Relaxed structures from a DFT study of Cr on Al's site at the threading mixed (a+c) dislocation in AlN (P63mc)

They can include metastable forms and reference structures, such as a clean host or a free molecule. Learned potentials proposed many of the starting structures, and made any amorphous part.

The defect in the dipole's cell (Al335CrN336, net moment 3 μB), relaxed in r2SCAN:
672
Lattice="18.421 -18.8895 1.8583 18.7425 18.8895 -2.6399 0 0 9.9566" pbc="T T T"
N 16.703 11.749 -1.482
N 22.89 11.657 -1.548
Al 27.498 7.233 -1.379
N 19.826 11.701 -1.434
N 15.287 14.514 -1.388
Al 25.941 9.852 -1.258
N 18.454 14.424 -1.265
N 21.546 14.378 -1.291
Al 13.501 9.947 -1.151
Al 24.439 7.209 -1.066
Al 26.077 4.58 -1.021
Al 15.113 7.206 -0.999
Al 22.875 9.873 -0.997
Al 24.459 12.519 -1.019
N 20.373 17.1 -0.994
N 17.287 17.159 -0.995
Al 18.26 7.217 -0.884
Al 21.369 7.204 -0.905
Al 16.654 9.926 -0.947
Al 19.785 9.898 -0.895
Al 15.135 12.665 -0.949
Al 27.875 2.036 -0.765
Al 16.837 4.516 -0.794
Al 19.96 4.52 -0.763
Al 23.04 4.521 -0.831
Al 18.295 12.605 -0.807
Al 21.401 12.572 -0.829
Al 34.458 1.007 -0.688
Al 31.361 1.302 -0.732
Al 24.84 1.852 -0.66
Al 18.682 1.82 -0.571
Al 21.767 1.82 -0.592
Al 16.941 15.339 -0.626
Al 20.056 15.286 -0.592
Al 29.575 -0.493 -0.544
Al 23.592 -0.879 -0.371
Al 26.663 -0.804 -0.383
Al 18.887 18.014 -0.298
N 31.818 4.691 -0.156
Al 25.462 -3.565 -0.099
Al 9.435 0.452 -0.075
Al 33.393 3.727 -0.065
N 30.393 -4.28 -0.021
Al 6.542 0.775 0.047
Al 3.481 0.866 0.047
N 7.095 4.416 -0.019
Al 28.652 -3.463 0.117
Al 27.195 -6.245 0.193
Al 13.18 -3.685 0.242
N 8.84 7.103 0.304
Al 5.427 3.536 0.38
N 28.962 4.641 0.396
Al 30.361 -6.124 0.548
N 10.375 4.271 0.481
N 27.445 7.247 0.504
N 10.412 9.922 0.462
N 8.715 -4.673 0.637
Al 8.618 3.433 0.599
N 25.9 9.878 0.627
Al 11.771 -6.379 0.72
Al 7.199 6.208 0.699
N 11.969 7.119 0.656
N 7.172 -7.281 0.798
Al 30.515 3.836 0.804
N 24.416 7.21 0.821
N 13.523 9.95 0.766
N 32.616 -1.575 0.869
N 26.051 4.557 0.863
Al 29.022 6.399 0.939
N 15.128 7.195 0.914
N 22.851 9.888 0.895
N 24.411 12.558 0.868
Al 10.263 -9.028 0.993
Al 10.272 -3.887 1.006
N 13.68 4.412 0.967
Al 10.366 6.125 1.044
N 18.27 7.211 1.02
N 21.367 7.201 0.991
N 16.664 9.929 0.961
N 19.779 9.906 1.005
N 15.154 12.678 0.962
Al 32.215 -3.402 1.071
N 27.922 1.96 1.122
N 16.856 4.496 1.114
N 19.975 4.506 1.138
N 23.044 4.508 1.062
Al 27.475 9.006 1.062
N 18.284 12.622 1.095
N 21.37 12.596 1.067
Al 8.745 -6.422 1.21
N 5.814 -4.578 1.164
N 34.469 1.045 1.219
N 31.385 1.423 1.177
N 24.865 1.824 1.238
Al 11.942 8.975 1.198
N 29.549 -0.542 1.327
N 12.501 1.609 1.331
N 15.608 1.762 1.319
N 18.704 1.801 1.331
N 21.79 1.802 1.309
Al 25.984 6.346 1.332
N 20.009 15.319 1.309
N 16.904 15.358 1.279
Al 27.618 3.751 1.437
Al 13.559 6.259 1.42
Al 24.409 8.985 1.382
Al 13.52 11.787 1.358
N 7.787 -1.973 1.495
N 20.53 -0.908 1.542
N 23.612 -0.901 1.529
N 26.671 -0.84 1.512
Al 12.164 3.438 1.544
Al 15.078 9.025 1.459
Al 22.907 11.652 1.541
N 4.714 -1.838 1.595
N 11.316 -1.334 1.634
N 14.353 -0.997 1.64
N 17.443 -0.919 1.576
Al 34.248 -0.792 1.566
Al 16.716 6.316 1.6
Al 19.84 6.313 1.64
Al 22.929 6.307 1.555
Al 18.221 9.016 1.581
Al 21.331 8.991 1.557
Al 16.689 11.731 1.587
Al 19.824 11.689 1.645
N 18.845 18.05 1.599
N 22.32 -14.387 1.702
N 19.2 -14.335 1.71
Al 7.378 -3.755 1.727
N 22.353 -3.619 1.744
Al 31.311 -0.495 1.713
Al 15.324 3.582 1.722
Al 24.612 3.633 1.658
Al 15.256 14.464 1.673
N 19.251 -3.614 1.763
N 25.486 -3.593 1.81
N 9.41 0.483 1.788
Al 18.452 3.614 1.782
Al 21.549 3.612 1.763
N 33.405 3.788 1.798
Al 18.434 14.393 1.808
Al 21.533 14.356 1.792
Al 18.819 -17.975 1.92
N 16.122 -14.262 1.857
N 20.936 -11.684 1.867
N 24.084 -11.734 1.929
N 22.556 -9.017 1.937
N 20.947 -6.315 1.883
N 24.073 -6.32 1.923
N 16.179 -3.634 1.872
N 6.552 0.814 1.937
N 3.5 0.895 1.946
Al 23.371 0.916 1.95
Al 26.464 0.992 1.885
Al 29.537 1.346 1.898
N 17.837 -11.64 1.967
N 19.437 -8.989 1.961
N 17.849 -6.307 1.969
Al 4.384 -3.647 1.972
N 28.672 -3.478 2.013
Al 14.128 0.832 2.014
Al 17.199 0.897 1.997
Al 20.284 0.906 1.984
Al 33.017 2.008 2.008
N 16.347 -8.977 2.138
N 25.701 -9.025 2.061
N 27.223 -6.26 2.103
N 13.155 -3.76 2.109
Al 17.273 17.117 2.076
Al 20.35 17.072 2.082
Al 20.725 -15.296 2.198
N 14.783 -6.341 2.194
Al 19.023 -1.802 2.217
Al 22.108 -1.801 2.194
Al 25.199 -1.764 2.206
Al 28.29 -1.637 2.194
Al 11.17 0.52 2.177
Al 17.648 -15.252 2.265
N 14.761 -11.603 2.257
Al 15.95 -1.825 2.289
Al 9.48 -1.486 2.331
Al 6.334 -1.022 2.272
Al 3.229 -0.926 2.32
N 5.451 3.571 2.287
Al 19.375 -12.578 2.442
Al 22.476 -12.616 2.419
Al 20.822 -4.506 2.386
Al 23.943 -4.497 2.409
Al 12.898 -1.97 2.399
Al 20.989 -9.9 2.512
N 13.27 -8.972 2.464
Al 19.412 -7.197 2.53
Al 22.514 -7.21 2.5
N 30.41 -6.129 2.471
Al 17.746 -4.505 2.461
N 8.632 3.435 2.488
Al 16.315 -12.527 2.633
Al 17.906 -9.875 2.62
Al 24.111 -9.928 2.557
Al 25.654 -7.194 2.606
N 11.718 -6.345 2.599
Al 27.122 -4.413 2.556
Al 8.185 1.592 2.645
Al 5.102 1.741 2.646
Al 2.015 1.802 2.64
N 30.428 3.681 2.571
N 7.228 6.226 2.608
N 11.717 -11.591 2.699
Al 16.35 -7.2 2.7
Al 14.722 -4.551 2.661
Al 27.252 -9.944 2.753
N 10.145 -3.665 2.776
Al 31.957 4.629 2.811
N 28.974 6.346 2.822
Al 14.844 -9.852 2.891
N 10.206 -8.995 2.874
Al 28.804 -7.116 2.866
N 27.43 8.975 2.946
Al 13.3 -7.208 3.022
N 32.166 -3.421 2.953
Al 7.099 4.375 3.043
N 10.422 6.126 2.967
Al 13.282 -12.465 3.083
N 8.689 -6.365 3.09
Al 11.705 -4.556 3.111
Al 30.431 -4.293 3.064
N 11.977 8.963 3.115
N 25.935 6.313 3.218
Al 11.789 -9.85 3.287
N 27.541 3.681 3.305
N 13.587 6.244 3.331
N 24.372 8.967 3.271
N 13.545 11.795 3.275
N 12.145 3.449 3.436
Al 8.811 7.09 3.365
N 15.095 9.022 3.37
N 22.89 11.657 3.431
Al 10.264 -7.249 3.463
N 34.221 -0.766 3.457
Al 29.13 4.595 3.526
N 16.712 6.302 3.506
N 19.817 6.296 3.54
N 22.892 6.282 3.451
N 18.219 9.015 3.485
N 21.313 8.984 3.453
Al 10.385 9.915 3.524
N 16.702 11.749 3.496
N 19.826 11.7 3.544
N 7.279 -3.669 3.594
N 31.296 -0.506 3.584
N 15.303 3.562 3.628
N 24.556 3.593 3.55
Al 10.424 4.299 3.567
Al 27.499 7.227 3.598
N 15.287 14.514 3.591
N 18.42 3.589 3.686
N 21.505 3.581 3.662
Al 11.951 7.128 3.716
Al 25.941 9.851 3.72
N 18.456 14.421 3.713
N 21.546 14.378 3.687
N 18.834 -17.944 3.823
Al 8.833 -4.628 3.755
N 26.414 0.946 3.787
N 29.488 1.284 3.776
Al 13.501 9.947 3.827
Al 7.219 -7.261 3.895
N 4.318 -3.603 3.865
Al 32.626 -1.64 3.937
N 14.102 0.798 3.91
N 17.164 0.864 3.897
N 20.241 0.873 3.884
N 23.323 0.878 3.85
N 33.015 2.031 3.878
Al 24.438 7.209 3.912
Al 13.658 4.453 4.028
Al 26.071 4.582 3.959
Al 15.113 7.206 3.98
Al 16.654 9.926 4.032
Al 22.875 9.873 3.981
Al 24.459 12.519 3.959
Al 15.135 12.665 4.03
N 20.374 17.098 3.985
N 17.291 17.151 3.981
N 20.747 -15.269 4.1
N 18.982 -1.835 4.116
N 22.07 -1.834 4.095
N 25.166 -1.804 4.108
N 28.25 -1.701 4.09
N 11.152 0.551 4.052
Al 23.038 4.521 4.149
Al 18.26 7.217 4.095
Al 21.369 7.204 4.073
Al 19.785 9.898 4.084
Al 21.401 12.571 4.149
N 17.669 -15.219 4.158
N 15.909 -1.863 4.186
N 9.422 -1.38 4.233
N 6.277 -0.968 4.175
N 3.176 -0.882 4.221
Al 31.356 1.29 4.249
Al 27.875 2.023 4.217
Al 16.836 4.516 4.184
Al 19.959 4.52 4.216
Al 18.295 12.603 4.172
N 19.378 -12.556 4.337
N 22.491 -12.593 4.321
Al 5.827 -4.6 4.261
N 20.793 -4.527 4.286
N 23.927 -4.519 4.317
N 12.879 -2.025 4.279
Al 34.476 0.972 4.3
Al 24.84 1.85 4.316
N 20.985 -9.891 4.411
N 19.388 -7.204 4.426
N 22.506 -7.216 4.404
N 17.705 -4.532 4.355
Al 29.576 -0.508 4.425
Al 12.502 1.674 4.401
Al 15.591 1.792 4.394
Al 18.682 1.82 4.407
Al 21.767 1.82 4.386
Al 16.942 15.335 4.353
Al 20.057 15.285 4.386
Al 17.35 -17.029 4.543
N 16.309 -12.497 4.515
N 17.887 -9.864 4.512
N 24.122 -9.923 4.465
N 25.664 -7.206 4.52
N 14.661 -4.586 4.546
N 27.12 -4.448 4.472
N 8.135 1.655 4.536
N 1.974 1.843 4.54
N 5.062 1.788 4.546
N 16.308 -7.211 4.589
Al 7.734 -2.045 4.594
Al 20.509 -0.89 4.619
Al 23.591 -0.88 4.607
Al 26.661 -0.806 4.596
N 27.28 -9.953 4.67
Al 4.685 -1.87 4.672
Al 11.286 -1.215 4.729
Al 14.339 -0.955 4.716
Al 17.426 -0.895 4.653
N 31.896 4.676 4.673
Al 18.888 18.011 4.679
Al 19.248 -14.369 4.79
Al 22.345 -14.416 4.775
N 14.809 -9.853 4.776
N 28.837 -7.133 4.785
Al 19.238 -3.596 4.841
Al 22.333 -3.6 4.818
Al 33.449 3.701 4.794
Al 20.953 -11.696 4.945
N 13.243 -7.235 4.907
Al 25.461 -3.566 4.879
Al 9.436 0.452 4.903
Al 16.231 -14.293 4.958
N 13.26 -12.475 4.952
Al 24.079 -11.747 4.998
Al 19.449 -8.985 5.043
Al 22.551 -9.015 5.012
Al 20.94 -6.302 4.96
Al 24.055 -6.305 4.996
N 11.621 -4.636 4.98
N 30.393 -4.279 4.957
Al 16.178 -3.608 4.957
Al 6.544 0.775 5.025
Al 3.484 0.865 5.026
N 7.097 4.416 4.959
Al 17.879 -11.652 5.053
Al 25.681 -9.025 5.128
Al 17.856 -6.293 5.052
Al 28.649 -3.465 5.094
N 11.743 -9.876 5.169
Al 16.378 -8.972 5.226
Al 27.195 -6.246 5.171
Al 13.18 -3.684 5.22
N 10.206 -7.282 5.343
Al 14.804 -6.321 5.289
N 8.841 7.103 5.282
Al 14.838 -11.619 5.354
Al 5.431 3.536 5.358
N 29.068 4.59 5.398
N 10.413 9.922 5.441
Al 30.361 -6.124 5.526
N 10.376 4.271 5.459
N 27.463 7.229 5.477
Al 13.317 -8.985 5.558
N 8.715 -4.67 5.616
Al 8.62 3.433 5.577
N 11.969 7.119 5.634
N 25.907 9.871 5.605
Al 11.77 -6.376 5.698
Al 7.2 6.209 5.677
N 13.523 9.95 5.744
Al 11.795 -11.621 5.805
N 7.171 -7.28 5.777
N 32.622 -1.572 5.847
Al 30.674 3.84 5.831
N 26.072 4.555 5.839
N 24.425 7.206 5.8
N 24.413 12.555 5.847
N 13.681 4.412 5.946
Al 29.047 6.376 5.903
N 15.129 7.195 5.893
N 16.664 9.93 5.939
N 22.854 9.886 5.873
N 15.153 12.681 5.94
Al 10.26 -9.023 5.974
Al 10.271 -3.884 5.987
Al 32.213 -3.401 6.048
N 23.052 4.507 6.041
Al 10.366 6.125 6.022
N 18.271 7.211 5.999
N 21.37 7.201 5.969
Al 27.482 8.993 6.036
N 19.78 9.906 5.983
N 21.371 12.596 6.046
N 5.814 -4.578 6.143
N 27.916 1.944 6.1
N 16.857 4.496 6.093
N 19.978 4.507 6.116
N 18.283 12.624 6.074
Al 8.744 -6.419 6.189
N 34.485 1.011 6.204
N 31.356 1.467 6.156
N 24.865 1.823 6.215
Al 11.942 8.976 6.177
N 29.559 -0.562 6.3
N 12.501 1.609 6.31
N 15.608 1.761 6.298
N 18.704 1.801 6.309
N 21.791 1.803 6.287
Al 25.995 6.343 6.311
Al 13.52 11.788 6.336
N 20.009 15.32 6.287
N 16.901 15.365 6.258
N 17.314 -16.994 6.442
Al 27.647 3.741 6.397
Al 13.559 6.259 6.399
Al 15.078 9.025 6.438
Al 24.413 8.982 6.36
N 7.786 -1.972 6.474
N 20.53 -0.908 6.52
N 23.612 -0.9 6.507
N 26.674 -0.841 6.493
Al 12.164 3.438 6.522
Al 22.934 6.306 6.533
Al 21.333 8.991 6.535
Al 22.908 11.652 6.519
N 4.714 -1.838 6.574
N 11.315 -1.335 6.613
N 14.352 -0.998 6.619
N 17.443 -0.919 6.554
Al 34.255 -0.809 6.555
Al 24.625 3.634 6.635
N 33.476 3.739 6.622
Al 16.716 6.316 6.579
Al 19.842 6.313 6.618
Al 18.221 9.016 6.56
Al 16.689 11.732 6.565
Al 19.824 11.69 6.623
N 18.842 18.054 6.578
N 22.327 -14.387 6.679
N 19.218 -14.336 6.685
Al 7.377 -3.753 6.706
N 19.251 -3.613 6.741
N 22.353 -3.618 6.722
Al 31.32 -0.495 6.691
Al 15.324 3.582 6.7
Al 21.554 3.612 6.741
Al 15.254 14.467 6.652
N 16.19 -14.251 6.827
N 20.941 -11.683 6.845
N 25.487 -3.594 6.788
N 9.41 0.484 6.766
Al 18.454 3.614 6.76
Al 18.432 14.397 6.786
Al 21.533 14.357 6.77
Al 18.825 -17.98 6.898
N 24.086 -11.734 6.907
N 17.849 -11.637 6.944
N 19.439 -8.987 6.939
N 22.557 -9.017 6.916
N 17.85 -6.306 6.947
N 20.948 -6.315 6.861
N 24.073 -6.32 6.901
N 16.179 -3.635 6.85
N 6.552 0.815 6.915
N 3.502 0.894 6.925
Al 23.371 0.918 6.928
Al 26.457 0.99 6.868
Al 29.51 1.296 6.854
Al 33.038 2.01 6.942
N 25.701 -9.025 7.039
Al 4.383 -3.647 6.951
N 28.671 -3.482 6.993
Al 14.128 0.832 6.992
Al 17.199 0.897 6.976
Al 20.284 0.907 6.962
N 16.352 -8.975 7.116
N 27.223 -6.261 7.081
N 13.155 -3.761 7.087
Al 17.269 17.127 7.06
Al 20.348 17.074 7.06
Al 17.677 -15.255 7.25
Al 20.736 -15.297 7.176
N 14.787 -11.603 7.235
N 14.783 -6.342 7.173
Al 19.023 -1.802 7.195
Al 22.108 -1.8 7.172
Al 25.2 -1.766 7.184
Al 28.291 -1.644 7.176
Al 11.17 0.52 7.155
Al 15.95 -1.825 7.268
Al 9.478 -1.482 7.309
Al 6.333 -1.021 7.251
Al 3.229 -0.926 7.299
N 5.454 3.571 7.266
Al 19.383 -12.579 7.418
Al 22.48 -12.616 7.397
N 13.275 -8.976 7.442
N 30.41 -6.129 7.449
Al 17.747 -4.504 7.439
Al 20.823 -4.505 7.364
Al 23.943 -4.497 7.388
Al 12.897 -1.971 7.378
Al 20.991 -9.9 7.49
Al 24.112 -9.928 7.536
Al 19.413 -7.196 7.508
Al 22.514 -7.209 7.478
Al 27.12 -4.415 7.535
N 8.634 3.435 7.467
Al 16.336 -12.531 7.613
Al 17.91 -9.874 7.598
Al 25.654 -7.194 7.585
N 11.72 -6.348 7.577
Al 14.722 -4.552 7.64
Al 8.185 1.592 7.623
Al 5.102 1.741 7.624
Al 2.016 1.802 7.618
N 30.478 3.734 7.633
N 7.229 6.227 7.587
N 11.746 -11.607 7.68
Al 27.252 -9.944 7.731
Al 16.352 -7.2 7.678
Al 28.805 -7.116 7.844
N 10.146 -3.668 7.757
N 28.968 6.359 7.783
Al 14.85 -9.854 7.868
N 10.215 -9.005 7.855
N 32.163 -3.416 7.93
Cr 32.101 4.567 7.876
N 10.422 6.127 7.945
N 27.429 8.975 7.921
Al 13.322 -12.502 8.028
Al 13.302 -7.212 8
Al 30.43 -4.294 8.042
Al 7.1 4.376 8.022
N 8.691 -6.37 8.068
Al 11.706 -4.56 8.09
N 11.977 8.964 8.094
N 25.938 6.313 8.198
N 24.373 8.967 8.249
Al 11.799 -9.864 8.268
N 27.544 3.679 8.259
N 13.587 6.244 8.309
Al 8.811 7.09 8.343
N 15.095 9.022 8.348
N 13.545 11.795 8.253
Al 10.267 -7.255 8.441
N 34.213 -0.754 8.447
N 12.145 3.449 8.414
N 22.893 6.282 8.428
N 21.313 8.984 8.431
N 24.56 3.593 8.527
Al 10.423 4.298 8.545
Al 29.106 4.636 8.499
N 16.712 6.302 8.484
N 19.817 6.296 8.518
N 18.219 9.015 8.463
Al 10.385 9.915 8.503
N 7.28 -3.67 8.572
N 31.299 -0.491 8.558
N 15.303 3.562 8.607
N 21.507 3.581 8.639
Al 8.833 -4.631 8.732
N 29.49 1.3 8.74
N 18.42 3.589 8.664
Al 11.951 7.128 8.694
N 18.84 -17.949 8.8
N 4.318 -3.603 8.843
N 23.324 0.879 8.829
N 26.416 0.95 8.768
N 32.997 2.099 8.836
Al 7.221 -7.266 8.873
Al 32.621 -1.635 8.921
N 14.102 0.798 8.888
N 17.164 0.864 8.875
N 20.241 0.873 8.863
N 11.152 0.551 9.031
Al 13.658 4.453 9.006
N 20.755 -15.27 9.08
N 17.693 -15.228 9.144
N 18.982 -1.835 9.094
N 22.07 -1.833 9.073
N 25.168 -1.803 9.085
N 28.256 -1.694 9.069
Al 5.828 -4.601 9.239
N 15.909 -1.863 9.164
N 9.421 -1.38 9.21
N 6.276 -0.968 9.154
N 3.175 -0.881 9.199
N 19.383 -12.557 9.315
N 22.493 -12.593 9.3
N 17.705 -4.532 9.333
N 20.793 -4.527 9.264
N 23.928 -4.519 9.295
N 12.879 -2.025 9.257
N 20.986 -9.891 9.39
N 24.123 -9.922 9.443
N 19.388 -7.204 9.405
N 22.506 -7.216 9.383
Al 12.502 1.674 9.38
Al 15.591 1.792 9.372
Al 17.353 -17.036 9.518
N 16.318 -12.511 9.5
N 17.888 -9.867 9.491
N 25.664 -7.206 9.498
N 14.661 -4.587 9.524
N 27.121 -4.446 9.451
N 8.134 1.655 9.515
N 1.97 1.844 9.519
N 5.06 1.788 9.524
N 27.28 -9.953 9.648
N 16.309 -7.212 9.568
Al 7.734 -2.046 9.572
Al 17.426 -0.895 9.631
Al 20.509 -0.89 9.597
Al 4.684 -1.87 9.65
Al 11.285 -1.215 9.707
Al 14.339 -0.955 9.694
Al 19.255 -14.369 9.771
Al 22.348 -14.416 9.754
N 14.811 -9.857 9.754
N 28.837 -7.133 9.763
Al 19.238 -3.596 9.82
Al 22.333 -3.6 9.796
Al 16.23 -14.317 9.914
N 13.271 -12.491 9.907
Al 20.954 -11.696 9.924
N 13.245 -7.239 9.885
Al 20.94 -6.302 9.939
Al 16.178 -3.608 9.935
Al 17.882 -11.656 10.032
Al 24.08 -11.746 9.976
Al 19.449 -8.986 10.021
Al 22.551 -9.014 9.99
Al 17.856 -6.293 10.03
Al 24.055 -6.305 9.974
N 11.623 -4.639 9.959
N 11.749 -9.887 10.149
Al 25.681 -9.025 10.107
Al 16.379 -8.974 10.205
Al 14.843 -11.623 10.327
N 10.208 -7.285 10.32
Al 14.804 -6.322 10.267
Al 13.317 -8.989 10.537
Al 11.803 -11.641 10.776
N 17.308 -16.989 11.417
